* bare monoclinic HfO2(-111), surface Hf atom (bonded to 6 O, and to 2 F of the adsorbate; 0.8 Å below the adsorbate-free surface's top heavy atom) beside the adsorbed product of the step WF5* → WF4* + F* (earlier: WF6 dissociates at its bond to F), coverage 0.76 per nm²: HSE06 ΔSCF on r2SCAN+rVV10 geometries (remark: its lab check passed, but had no case like this; the product may have lower forms; less sure for a transition metal in a compound) core-level Hf 4f7/2 binding-energy shift (relative to the substrate's own line) 0.52 eV